{"formula": "HfO₂", "sg": "No. 137", "case": "sodium dopant on a hafnium site, with the pure elements as reservoirs", "xc": "r2SCAN with HSE06 band edges", "remark": "not checked against measurements", "formation energy with the Fermi level at midgap [eV]": 5.71, "favoured charge state with the Fermi energy at the middle of the band gap [e]": -3}
{"formula": "Pb2ZrTiO6", "sg": "R3m", "case": "La on Pb's site, on the 3a site with 9 O neighbours at a mean 2.77 Å, with the pure elements as reservoirs", "xc": "r2SCAN with HSE06 band edges", "remark": "not checked against measurements", "formation energy with the Fermi level at midgap [eV]": -6.11, "favoured charge state with the Fermi energy at the middle of the band gap [e]": 1}
{"formula": "ZnTe", "case": "nickel dopant on a zinc site, with the pure elements as reservoirs", "xc": "r2SCAN+rVV10 with HSE06 band edges", "remark": "not checked against measurements", "formation energy with the Fermi level at midgap [eV]": 1.32, "favoured charge state with the Fermi energy at the middle of the band gap [e]": -1}
{"formula": "alpha-quartz GeO2", "sg": "P3121", "case": "F on O's site, with the pure elements as reservoirs", "xc": "r2SCAN with HSE06 band edges", "remark": "not checked against measurements", "formation energy with the Fermi level at midgap [eV]": -0.56, "favoured charge state with the Fermi energy at the middle of the band gap [e]": 1}
{"formula": "rhombohedral Sb2Te3", "sg": "R-3m", "case": "W on Sb's site, with the pure elements as reservoirs", "xc": "rev-vdW-DF2 with HSE06 band edges", "remark": "an unsure finite-size correction; not checked against measurements", "formation energy with the Fermi level at midgap [eV]": 1.90, "favoured charge state with the Fermi energy at the middle of the band gap [e]": 0.00}
{"formula": "MgO", "case": "fluorine dopant on an oxygen site, with the pure elements as reservoirs", "xc": "HSE06", "remark": "not checked against measurements", "formation energy with the Fermi level at midgap [eV]": -0.23, "favoured charge state with the Fermi energy at the middle of the band gap [e]": 1, "energy of formation for net charge +1 with the electron chemical potential at the VBM [eV]": -3.50}
{"formula": "rutile SnO2", "sg": "P42/mnm", "case": "interstitial Cl, with the pure elements as reservoirs", "xc": "r2SCAN with HSE06 band edges", "remark": "a lower state may be missing; not checked against measurements", "formation energy with the Fermi level at midgap [eV]": 4.78, "favoured charge state with the Fermi energy at the middle of the band gap [e]": 1}
{"formula": "ZnInGaO₄", "sg": "No. 160", "case": "cobalt dopant on a gallium site, with the pure elements as reservoirs", "xc": "rev-vdW-DF2 with HSE06 band edges", "remark": "not checked against measurements", "formation energy with the Fermi level at midgap [eV]": 2.89, "favoured charge state with the Fermi energy at the middle of the band gap [e]": 0.00}
{"formula": "alpha-quartz SiO₂", "case": "gadolinium dopant on a silicon site, with the pure elements as reservoirs", "xc": "r2SCAN with HSE06 band edges", "remark": "not converged with the cell's size; the guest's 4f shell is frozen; not checked against measurements", "formation energy with the Fermi level at midgap [eV]": 1.27, "favoured charge state with the Fermi energy at the middle of the band gap [e]": -1}
{"formula": "rutile TiO₂", "sg": "No. 136", "case": "hydrogen in an interstitial position, with the pure elements as reservoirs", "xc": "rev-vdW-DF2 with HSE06 band edges", "remark": "not checked against measurements", "formation energy with the Fermi level at midgap [eV]": -0.86, "favoured charge state with the Fermi energy at the middle of the band gap [e]": 1}
{"formula": "γ-InSe", "sg": "No. 160", "case": "aluminum in an interstitial position, with the pure elements as reservoirs", "xc": "rev-vdW-DF2 with HSE06 band edges", "remark": "a lower state may be missing; the guest may have taken a host atom's site; not checked against measurements", "formation energy with the Fermi level at midgap [eV]": 0.32, "favoured charge state with the Fermi energy at the middle of the band gap [e]": 1}
{"formula": "zincblende AlP", "case": "nitrogen dopant on a phosphorus site, with the pure elements as reservoirs", "xc": "rev-vdW-DF2 with HSE06 band edges", "remark": "not checked against measurements", "formation energy with the Fermi level at midgap [eV]": -0.28, "favoured charge state with the Fermi energy at the middle of the band gap [e]": 0.00}
{"formula": "InSb", "case": "molybdenum dopant on an indium site, with the pure elements as reservoirs", "xc": "rev-vdW-DF2 with HSE06 band edges", "remark": "an unsure finite-size correction; not checked against measurements", "formation energy with the Fermi level at midgap [eV]": 2.63, "favoured charge state with the Fermi energy at the middle of the band gap [e]": 1}
{"formula": "3R-MoS2", "sg": "R3m", "case": "Si on Mo's site, with the pure elements as reservoirs", "xc": "rev-vdW-DF2 with HSE06 band edges", "remark": "not checked against measurements", "formation energy with the Fermi level at midgap [eV]": 3.80, "favoured charge state with the Fermi energy at the middle of the band gap [e]": -1}
{"formula": "rhombohedral GeTe", "case": "arsenic in an interstitial position, with the pure elements as reservoirs", "xc": "r2SCAN+rVV10 with HSE06 band edges", "remark": "a lower state may be missing; not checked against measurements", "formation energy with the Fermi level at midgap [eV]": 2.02, "favoured charge state with the Fermi energy at the middle of the band gap [e]": -1}
{"formula": "GeSi₃", "sg": "No. 115", "case": "titanium in an interstitial position, an ordered alloy, with the pure elements as reservoirs", "xc": "r2SCAN with HSE06 band edges", "remark": "a lower state may be missing; not checked against measurements", "formation energy with the Fermi level at midgap [eV]": 1.09, "favoured charge state with the Fermi energy at the middle of the band gap [e]": 1}